Simulation summary

YScO3 (R-3) by r2SCAN => rms displacement at 298 K (Y, c) 0.070 Å, rms displacement at 298 K (Y, perpendicular to c) 0.067 Å, rms displacement at 298 K (Sc, c) 0.068 Å, rms displacement at 298 K (Sc, perpendicular to c) 0.063 Å, rms displacement at 298 K (O, c) 0.081 Å, rms displacement at 298 K (O, perpendicular to c) 0.076 Å